[PBEsol] Cr3Si in Pm-3n, -2% biaxial strain in the (111) plane: calculated bandgap energy = 0.00 eV; vs lab value: unstrained Cr3Si (A15, Pm-3n): band gap = 0 eV (metallic, no gap)
[PBEsol] V4N in Cmmm, #65 (remark: doubtful: it relaxed to a cell whose proportions differ from the given one's by over 8%): calculated bandgap energy = 0.00 eV
[B3PW91] CsK2InCl6 in R3, #146, +2% biaxial strain in the (0001) plane: calculated bandgap energy = 5.40 eV
[evGW@r²SCAN] Cs4Cu4Te3Se in Cm, -4.5% uniaxial strain along [100]: calculated bandgap energy = 2.42 eV
[PBE0] Al5N2PAs2 in R3m, at 4 GPa: calculated bandgap energy = 0.60 eV
[HSE06] Ca2Bi2O7 in P-1: calculated bandgap energy = 2.40 eV
[HSE06] In7P3As3Sb in R3m, #160: calculated bandgap energy = 0.00 eV
[LDA] Ir4NiPd3Si4 in I-42m: calculated bandgap energy = 0.00 eV
[PBEsol0] ZnCd2S2Se in P1, #1: calculated bandgap energy = 1.94 eV
[DD-RSH-CAM] In4SnO8 in C2/m: calculated bandgap energy = 4.08 eV
[r²SCAN-L] Ti3Ru in Fm-3m, #225: calculated bandgap energy = 0.00 eV
[HSE06] LiAg2SbS4 in I-4, #82, +0.5% uniaxial strain along [110]: calculated bandgap energy = 1.97 eV
[PBEsol] La4Pd2Zn2BC in I4/mmm, #139, -1.2% uniaxial strain along [100]: calculated bandgap energy = 0.00 eV
[MS1] HfTaPt10 in C2/m, -3% biaxial strain in the (001) plane: calculated bandgap energy = 0.00 eV
[r²SCAN+rVV10] Co4P4SeS3 in R3: calculated bandgap energy = 1.32 eV
[HSE06] CuAgGe4P6 in Cm, #8 (remark: doubtful): calculated bandgap energy = 0.28 eV
[GW (G0W0 from r²SCAN)] ZnReO3 in R-3, #148, on the lattice of ZnMnO3: calculated bandgap energy = 0.47 eV
[HSE06] WTiSn2S8 in C2/m, #12: calculated bandgap energy = 0.00 eV
[r2SCAN] ordered Ga0.2Al0.8N in Immm, #71, +3% uniaxial strain along [010]: calculated bandgap energy = 3.51 eV
[HSE06] Be3HgS2Se2 in Fmm2: calculated bandgap energy = 2.87 eV
[DSH+SOC] MgCdHgZnS4 in Pm, #6: calculated bandgap energy = 2.87 eV
[N12-SX] CsRbLi2SnSe4 in P2, #3: calculated bandgap energy = 2.70 eV
[LDA] cubic CaSiO3 perovskite in Pm-3m, #221, +2% uniaxial strain along [001], other dimensions held: calculated bandgap energy = 3.99 eV
[SCAN+rVV10] Sr2SnPbSi in Pm, +2.4% biaxial strain in the (010) plane, other dimensions held: calculated bandgap energy = 0.00 eV